[r²SCAN with HSE06 band edges + a hydrogenic model with r²SCAN's band mass] cubic strontium titanate, Bi_Sr (remark: spin-orbit coupling matters here, and is left out; the host's gap is unsure): transition level above valence band (+1/0) = 3.33 eV, transition level below conduction band (+1/0) = 0.00 eV
[TASK] an O vacancy near the interface of HfO2/SiO2 on Si(001), 1.7 Å into the amorphous SiO2 from interface 3, the second interface of SiO2 with HfO2, at a site bonded to 2 Si (remark: one site in one model; not converged with the cell's size; the same calculation in HSE06 missed its lab check): effective correlation energy U (charge +1) = -1.95 eV
[r²SCAN+rVV10] antipolar orthorhombic (Pbca) HfO2 with Gd on 6.25% of the cation sites and compensating vacancies on 1.56% of the O sites, clamped to the polar phase's (001) plane at +2% biaxial strain, in its own lowest orientation, one quasi-random Hf30Gd2O63 cell: volume per cation site = 34.06 Å³, mean in-plane stress (positive if tensile) = 6.9 GPa
[r²SCAN+rVV10] freestanding (001)-oriented ZrO2 thin film 6 cation layers thick, cut from the ferroelectric orthorhombic Pca2_1 phase, polar axis c, 1×2 cell, with 2 × (OH⁻ added on the positive face and H⁺ added on the negative face), doped with 1 Nb for Zr and 1 N for O per 53 Å² cell, dopants in the outermost cation layer at the polarization's positive face (remark: not checked against measurements; includes a lasting rearrangement of the host; sensitive to the arrangement of H; the k-mesh can miss a band edge): ionisation energy (polarization's positive face) = 6.63 eV, ionisation energy (polarization's negative face) = 5.89 eV, electron affinity (polarization's positive face) = 3.08 eV, electron affinity (polarization's negative face) = 2.33 eV, computed band gap (counting any surface states) = 3.56 eV
[PBEsol] hydroxylated α-Al2O3(0001), with 15.3 bridging OH per nm², band of the antisymmetric C-H stretch of CH3 bonded to Si (6 modes per cell) at the reacting site before the step O-SiMe3* + AlMe3 → O-AlMe2* + SiMe4 (earlier: SiMe3(NMe2) binds at O-H and loses NMe2 as HNMe2), 1.4 nm² cell (remark: such values missed their lab check in r2SCAN+rVV10): harmonic wavenumber (intensity-weighted mean) = 3024 cm-1
[r²SCAN+rVV10 on rescaled r²SCAN geometries] IrSi in Pnma, I trapped at a vacancy of Si, I next to 6 Ir and 4 Si, including the vacancy's formation, I taken from I2 gas, removed Si referred to the pure element (remark: not checked against measurements): solution energy (without zero-point energy) = 3.93 eV, solution energy (with zero-point energy from r2SCAN) = 3.96 eV
[r2SCAN] amorphous InGaZnO4 of low density (5.24 g/cm³), O atom (bonded to 2 Ga and 1 Zn; 3.17 Å from the defect) at interstitial H (charge +1; as a hydroxyl; nearest metals Ga at 2.4 Å, In at 2.6 Å, Zn at 2.7 Å, Ga at 2.9 Å and Zn at 3.4 Å) (remark: not checked against measurements; a learned potential made the glass; without the cell's charged background, about 0.2 eV higher per unit of positive charge; with the core hole its sign may differ): initial-state O 1s binding-energy shift (relative to its element's mean in the defect-free film) = 0.26 eV, initial-state O 1s binding-energy shift (relative to the same atom without the defect) = 0.21 eV
[PBEsol on HSE06 geometries] 3C-gallium phosphide, V_P-Cd_Ga complex, charge +1, spin 1/2, about Cs symmetry, nucleus: Ga with 4 P at 2.36 to 2.39 Å, 3.7 Å from the atom with the most spin, mean of 2 alike (remark: this charge is never the stable one): net spin on the atom (in its Voronoi cell) = 0.007 electrons
[r²SCAN on r²SCAN+rVV10 geometries] clean NiSi(010) (Pnma setting, b the shortest axis), O atom (bonded to C; O-C 1.14 Å; one of 3 alike) of intact adsorbed dicobalt hexacarbonyl tert-butylacetylene, coverage 0.44 per nm² (remark: the thin slab distorts; the surface is metastable, as it has a lower form; partly dissociated, with a bond stretched by over 18%; a bond of the surface opens; a charge-transfer final state, so the main line may lie higher): Bader charge of O (with the core hole, counting its charge) = -0.71 e, adsorbate's gain of Bader electrons with the core hole (which overstates the charge transfer) = 0.82
[HSE06] B1 magnesium oxide, H_i-Na_Mg complex, charge -1, spin 1/2, about C3v symmetry, nucleus: Na with 1 H at 1.84 Å and 6 O at 2.18 to 2.30 Å, part of the defect, 1.84 Å from the atom with the most spin (remark: this charge is never the stable one): quadrupole coupling eQVzz/h of ²³Na = -0.82 MHz, field-gradient asymmetry η = 0.00, net spin on the atom (in its Voronoi cell) = 0.002 electrons, net p spin on the atom (in its PAW sphere) = 0.002 electrons
[DD-PBE0 on HSE06 geometries] beta-Si3N4 in P63/m, C on Si's site next to Ti on Si's site, charge +1, spin 1/2, about C1 symmetry, nucleus: N with 2 Si at 1.72 Å, with the most spin: isotropic ¹⁴N hyperfine coupling a = 23.8 MHz, axial ¹⁴N hyperfine coupling b (A∥ = a + 2b) = 37.3 MHz, quadrupole coupling eQVzz/h of ¹⁴N = 5.17 MHz, net spin on the atom (in its Voronoi cell) = 0.783 electrons
[HISS] O vacancy complexed with added hydrogen near the interface of an Al2O3 film with its Ge(001) substrate, 0.4 Å into the amorphous Al2O3 from interface 1, the upper (001) face of Ge against Al2O3 (remark: one site in one model; includes a wider rearrangement of the stack; its rebonding leaves an atom further out short of a bond; the same calculation in HSE06 missed its lab check): transition level above valence band of Ge (+1/-1) = 0.88 eV
[r²SCAN on HSE06 geometries] 2H-aluminum nitride, Mg_Al-Be_Al complex, charge 0, spin 1, about C1 symmetry, nucleus: Be with 3 N at 1.68 to 1.70 Å, part of the defect, 2.58 Å from the atom with the most spin: isotropic ⁹Be hyperfine coupling a = 3.97 MHz, axial ⁹Be hyperfine coupling b (A∥ = a + 2b) = -0.38 MHz, quadrupole coupling eQVzz/h of ⁹Be = 1.95 MHz, net spin on the atom (in its Voronoi cell) = 0.000 electrons
[r²SCAN+rVV10] Si(111), with one Cl on each top Si atom, etch step Cl(g) → Cl (on the site's own Si), with the surface's Si-Si and Si-Si (the named bond) parted, and Si-Cl formed (the first reaction of Cl• near the Si-Si back bond of (*Si)2SiCl2; once the site has reacted with 1 Cl2), 1.15 nm² cell (remark: this method missed its lab check on barriers; an adsorbed atom starts beneath the surface; another bond may react more easily; includes the strain of a crowded layer; semilocal DFT tends to lower or remove radicals' barriers): activation barrier (from the adsorbed state) = 0.28 eV
[r²SCAN+rVV10] Ge(100)-p(2×2) (clean, buckled dimers), gain peak (mostly the antisymmetric C-H stretch of CH3 bonded to Si) in the infrared difference spectrum (after less before, reacting groups only, field normal to the surface, 20 cm-1 line width) of the step SiMe3(NMe2) → SiMe3* + NMe2*, 1.3 nm² cell (remark: the product may have lower forms): harmonic wavenumber = 3083 cm-1
[G0W0@ωB97X-D3(BJ)//ωB97X-D3(BJ)] gaseous InMe2(CH2SiMe3), name: dimethyl(trimethylsilylmethyl)indium (remark: not checked against measurements): binding energy of occupied level 8 (counted from the highest, with levels of like energy grouped) = 14.2 eV, binding energy of occupied level 9 (counted from the highest, with levels of like energy grouped) = 14.5 eV, binding energy of occupied level 10 (counted from the highest, with levels of like energy grouped) = 15.4 eV, binding energy of occupied level 11 (counted from the highest, with levels of like energy grouped) = 20.7 eV, binding energy of occupied level 12 (counted from the highest, with levels of like energy grouped) = 21.3 eV, binding energy of occupied level 13 (counted from the highest, with levels of like energy grouped) = 22.0 eV
[binary-encounter-Bethe (BEB) theory on G0W0 levels//ωB97X-D3(BJ)] gaseous W(CO)2, name: dicarbonyltungsten (remark: not checked against measurements): peak total electron-impact ionization cross section = 13.7 Å², electron energy at the peak of the ionization cross section = 72 eV
[RPBE] Ir at the Cu(111)/Ru(0001) coincidence interface, one solute atom per 0.72 nm², matched at 13:12 surface cells, rotated by 16.1°, Ru strained by -2.7% and -2.7% (remark: the same calculation in r2SCAN missed its lab check; an idealized interface, with no sites tried inside the Ru; the conductor would break within itself first): Rice-Wang change in the work of separation per solute atom (negative if embrittling) (solute on the Ru fracture surface) = 1.13 eV
[PBE0-D3(BJ) on r²SCAN+rVV10 geometries] amorphous SiO2 (OH/Si = 1/6, modeled as Si36O75H6), reaction Si-O + HBr → Si-Br + H-O of one molecule with one Si-O bond, at one 1.63 Å bond picked for a low transition state, with the attacked Si bonded to 4 O, and the leaving O to 2 Si at an angle of 136° to the bond (remark: not checked against measurements; the glass is a bond-switching model): energy of the molecule beside the bond before it reacts (relative to the free gas and the empty glass) = -0.25 eV
[HSE06 (partly with r²SCAN force constants) + T-matrix and Boltzmann transport] 3C-SiC in F-43m, interstitial P, charge +1, no free-carrier scattering (remark: the same calculation in r2SCAN missed its lab check on dopants that give free carriers; the defect's scattering is probably a little low; may not be converged in the phonon mesh; rough, as it's largely extrapolated to long waves; from a small supercell, whose images affect the defect strongly): lattice thermal conductivity at 300 K (1e21 defects/cm³) = 71.0 W/(m K)
[r²SCAN ΔSCF on r²SCAN+rVV10 geometries] bare, unpassivated (-111) surface of the monoclinic polymorph of ZrO2, C atom (bonded to 3 H and N; C-N 1.47 Å; one of 9 alike) of intact adsorbed Ta(NMe2)5, coverage 0.75 per nm² (remark: its lab check passed, but had no case like this; partly dissociated, with a bond stretched by over 18%): core-level C 1s binding energy (from the vacuum level of the adsorbate-free surface, calibrated to one measured line) = 290.31 eV
[r2SCAN] palladium in Fm-3m, no. 225, I_i, another low site, I next to 7 Pd, 1.79 Å from the nearest ideal Pd site (remark: not checked against measurements; run without spin, though r2SCAN would give the crystal moments; the small cell strains the interstitial, raising its energy): relative energy (above r2SCAN's most stable site, which has I next to 10 Pd, host Pd displaced off the lattice sites; without zero-point energy) = 0.09 eV
[HSE06 on r²SCAN+rVV10 geometries] polar Pca2₁ HfO2 containing Al on 12.5% of cation sites together with compensating O-site vacancies on 3.12% of O sites, (001) film at -2% biaxial strain, one quasi-random Hf28Al4O62 cell, uniform polarization reversal with the polar and spacer layers swapping roles (remark: not checked against measurements; a more distorted form of the stress-free polar phase is lower): switching barrier = 13.9 meV per formula unit
[HSE06 ΔSCF on r²SCAN geometries] baddeleyite-type hafnium oxide, Cu_i-Y_Hf complex, charge 0, atom: Y with 7 O at 2.17 to 2.33 Å, part of the defect (remark: such values missed their lab check, which had only other elements): core-level Y 3d binding-energy shift (relative to Y on Hf's site at charge -1) = 0.37 eV